Within LDA, neutral Pt on the Au site (Pt_{Au}) in rhombohedral Sc-Pt-Au-Ag compound Sc4Pt2AuAg (R-3m) (32-site supercell) is found to have a density of states within about 0.4 eV of the Fermi level of 0.771 states/eV per atom.
Within r²SCAN+rVV10, orthorhombic La2Pt4AlSi3 (lanthanum platinum aluminum silicide) (C222) is found to have a density of states within about 0.4 eV of the Fermi level of 0.510 states/eV per atom.
Within HSE06, tetragonal dimolybdenum phosphide (I4/mcm) is found to have a density of states within about 0.4 eV of the Fermi level of 0.508 states/eV per atom.
Cu at the Ir position (Cu_{Ir}) in A15 IrNb3 (substituted fraction x = 1/8) was studied in r²SCAN+rVV10, where its density of states within about 0.4 eV of the Fermi level equals 0.732 states/eV per atom.
Within HSEsol, trigonal Sn4S5Te3 (P3m1) is found to have a density of states within about 0.4 eV of the Fermi level of 0.196 states/eV per atom.
Within r²SCAN+D3(BJ), P substituting for S (site 3 of 4) in NbS2 (P-6m2) (1 in 24) is found to have a density of states within about 0.4 eV of the Fermi level of 0.691 states/eV per atom.
Neutral Ni on the Nb site (Ni_{Nb}) in orthorhombic Nb2NiSi2 (niobium nickel silicide) (Immm) (35-site supercell) was studied in HSE06, where its density of states within about 0.4 eV of the Fermi level equals 0.277 states/eV per atom.
Ni at the Co position (Ni_{Co}) (site 2 of 4) in monoclinic Mn-Co-Pt compound Mn3Co7Pt2 (Pm) (substituted fraction x = 1/14) was studied in PBEsol (remark: doubtful), where its density of states within about 0.4 eV of the Fermi level equals 1.328 states/eV per atom, its spin polarisation near the Fermi level equals 50.37 %, its net spin moment of the cell equals 5.752 μB and its largest spin moment on one atom equals 2.848 μB.
Within LAK, the neutral Co vacancy (V_{Co}) (site 2 of 2) in tetragonal Co-Cu-Al compound Co3CuAl4 (P4/mmm) (32-site supercell) is found to have a density of states within about 0.4 eV of the Fermi level of 0.366 states/eV per atom.
La2IrAu3Ga4 (P-4m2) was studied in HSE06, where its density of states within about 0.4 eV of the Fermi level equals 0.429 states/eV per atom.
Ag at the Fe position (Ag_{Fe}) in L10 FeNi (P4/mmm) (substituted fraction x = 1/16) was studied in r²SCAN, where its density of states within about 0.4 eV of the Fermi level equals 0.629 states/eV per atom, its spin polarisation near the Fermi level equals -58.52 %, its net spin moment of the cell equals 53.98 μB and its largest spin moment on one atom equals 3.040 μB.
Within MVS, monoclinic PtMo3Se2S2Te4 (Cm) is found to have a density of states within about 0.4 eV of the Fermi level of 0.294 states/eV per atom.
Within HISS, tetragonal Sr3Ti2O6 (strontium titanium oxide) (I4/mmm) is found to have a density of states within about 0.4 eV of the Fermi level of 0.130 states/eV per atom.
Mn substituting for Cu in SrCuO2 (Cmcm) (1 in 8) was studied in HSE06, where its density of states within about 0.4 eV of the Fermi level equals 0.055 states/eV per atom and its largest spin moment on one atom equals 3.473 μB.
tetragonal MnAgIn2Te4 (manganese silver indium telluride) (I-42m) was studied in optPBE-vdW, where its density of states within about 0.4 eV of the Fermi level equals 0.351 states/eV per atom, its spin polarisation near the Fermi level equals -54.74 % and its largest spin moment on one atom equals 3.977 μB.
Within N12, a neutral In-on-La antisite (next to 3 Ge and 4 In) in La2InGe (Amm2) (28-atom cell) is found to have a density of states within about 0.4 eV of the Fermi level of 0.947 states/eV per atom.
Within PBEsol, Pb substituting for Al in Fe5Al3 (Im-3m) (1 in 12) is found to have a density of states within about 0.4 eV of the Fermi level of 1.029 states/eV per atom, a spin polarisation near the Fermi level of -25.51 %, a net spin moment of the cell of 16.96 μB and a largest spin moment on one atom of 2.261 μB.
Sr2MgAu4In3 (C222) was studied in r²SCAN+SOC, where its density of states within about 0.4 eV of the Fermi level equals 0.470 states/eV per atom.
The neutral Al vacancy (V_{Al}) in tetragonal Mg-Pt-Al compound MgPt2Al (P4/mmm) (32-site supercell) was studied in MGGAC, where its density of states within about 0.4 eV of the Fermi level equals 0.212 states/eV per atom.
Within r²SCAN, the neutral Ru vacancy (V_{Ru}) in K2PtCl6-type RuK2Br6 (36-site supercell) (remark: doubtful) is found to have a density of states within about 0.4 eV of the Fermi level of 0.574 states/eV per atom, a spin polarisation near the Fermi level of -73.01 % and a net spin moment of the cell of 10 μB.
Within r²SCAN, Ag at the Au position (Ag_{Au}) (8-fold site) in monoclinic Sr-Au-Al compound Sr3Au3Al2 (P21/m) (substituted fraction x = 1/12) is found to have a density of states within about 0.4 eV of the Fermi level of 0.553 states/eV per atom.
Within r²SCAN, the neutral O vacancy (V_{O}) (site 1 of 3) in rhombohedral Ba3Mn2CoO9 (barium manganese cobalt oxide) (R3m) (30-site supercell) is found to have a density of states within about 0.4 eV of the Fermi level of 0.113 states/eV per atom, a spin polarisation near the Fermi level of -22.09 %, a net spin moment of the cell of 8 μB and a largest spin moment on one atom of 2.874 μB.
Within optB86b-vdW, the neutral Se vacancy (V_{Se}) in rhombohedral Ni2Se3 (nickel selenide) (R-3c) (30-site supercell) is found to have a density of states within about 0.4 eV of the Fermi level of 0.641 states/eV per atom.
In at the Ge position (In_{Ge}) (site 6 of 8) in orthorhombic Sn5Ge8Si (Imm2) (substituted fraction x = 1/16) was studied in SG4, where its density of states within about 0.4 eV of the Fermi level equals 0.138 states/eV per atom.